Calculated properties

The reaction Zr(NH3)* + 4 F* → ZrF4(NH3)(g) at the added Zr atom (originally bonded to 6 F) on β-ZrF4(100) with one added ZrF4 unit (in-plane supercell area: 1.54 nm2) was studied in r²SCAN+rVV10 (remark: not checked against measurements), where its E_des(etch product) equals 2.60 eV.
Within HSE06-D3(BJ)//r²SCAN+rVV10, the reaction AlH* + 2 F* → AlHF2(g) at the added Al atom (originally bonded to 5 F) on α-AlF3(01-12) with a single AlF3 ad-unit (in-plane supercell area: 1.92 nm2) (remark: not checked against measurements) is found to have an E_des(etch product) of 3.08 eV.
The reaction Hf(NMe2)3* + F* → Hf vacancy + HfF(NMe2)3(g) at a top Hf atom (originally bonded to 5 F and 1 O) on amorphous-phase HfO2, θ(F) = 6.7 nm⁻² (in-plane supercell area: 1.19 nm2) was studied in RPBE//r²SCAN+rVV10 (remark: not checked against measurements; one patch of a glass that a learned potential made; the surface is metastable, as it has a lower form), where its E_des(etch product) equals 0.96 eV.
The reaction Hf(CO)* + 4 F* → Hf vacancy + HfF4(CO)(g) at a top Hf atom (originally bonded to 6 F) on HfF4 in the amorphous phase (in-plane supercell area: 1.39 nm2) was studied in r²SCAN+rVV10 (remark: not checked against measurements; one site of one small amorphous model), where its E_des(etch product) equals 3.20 eV.
The reaction Ni(C2H5)* + Cl* → Ni vacancy + NiCl(C2H5)(g) at a top Ni atom (originally bonded to 5 Cl) on NiCl2(10-14) (in-plane supercell area: 1.44 nm2) was studied in RPBE//r²SCAN+rVV10 (remark: not checked against measurements; another spin state is close in energy; its electronic state is in doubt), where its E_des(etch product) equals 0.28 eV.
Within r²SCAN+rVV10, the reaction Sn(acac)4* + 4 H* (on O) → Sn vacancy holding 4 H + Sn(acac)4(g) at a top Sn atom (originally bonded to 5 O) on bare rutile-phase SnO2(110) slab (in-plane supercell area: 1.29 nm2) (remark: not checked against measurements; a state may be metastable; crowded by its periodic images; sensitive to the slab's thickness) is found to have an E_des(etch product) of 4.12 eV.
The reaction Cu(hfac)* + Cl* → Cu vacancy + CuCl(hfac)(g) at a top Cu atom (originally bonded to 4 Cl) on CuCl2(001) (in-plane supercell area: 1.67 nm2) was studied in r²SCAN+rVV10 (remark: not checked against measurements; a lower magnetic state may exist), where its E_des(etch product) equals 1.74 eV.
Within HSE06-D3(BJ)//r²SCAN+rVV10, the reaction Zr(OCH3)2* + 2 F* → Zr vacancy + ZrF2(OCH3)2(g) at a top Zr atom (originally bonded to already come out onto the surface, 6.4 Å from its site, and has 6 F) on fluorinated monoclinic ZrO2(-111) surface at a F coverage of 18.0 nm⁻² (rebuilt surface, 1.33 nm² simulation cell) (remark: not checked against measurements; includes a rearrangement of the surface; the surface has many rebuilt forms, and lower ones may exist; the surface is metastable, as it has a lower form) is found to have an E_des(etch product) of 2.95 eV.
The reaction Ga(py)2* + 3 F* → Ga vacancy + GaF3(py)2(g) (py = pyridine) at a top Ga atom (originally bonded to 5 F) on GaF3(01-12), fivefold site (in-plane supercell area: 2.01 nm2) was studied in ωB97M-V//r²SCAN+rVV10 (remark: not checked against measurements; a state may be metastable), where its E_des(etch product) equals 3.92 eV.
Within RPBE//r²SCAN+rVV10, the reaction Al(NMe2)* + 2 F* → Al vacancy + AlF2(NMe2)(g) at a top Al atom (originally bonded to 4 F and 2 O) on AlOF in the amorphous phase (rebuilt surface, 1.39 nm² simulation cell) (remark: not checked against measurements; one site of one small amorphous model) is found to have an E_des(etch product) of 2.60 eV.
Within HSE06-D3(BJ)//r²SCAN+rVV10, the reaction Y(hfac)2* + F* → Y vacancy + YF(hfac)2(g) at a top Y atom (originally bonded to 3 O and 3 F) on fluorinated bixbyite Y2O3(111), F areal density 3.1 × 10¹⁴ cm⁻² (in-plane supercell area: 1.94 nm2) (remark: not checked against measurements; a state may be metastable) is found to have an E_des(etch product) of 7.23 eV.
The reaction Y(PMe3)* + 3 F* → Y vacancy + YF3(PMe3)(g) at a top Y atom (originally bonded to 8 F) on YF3(010) (in-plane supercell area: 1.66 nm2) was studied in rev-vdW-DF2//r²SCAN+rVV10 (remark: not checked against measurements), where its E_des(etch product) equals 5.35 eV.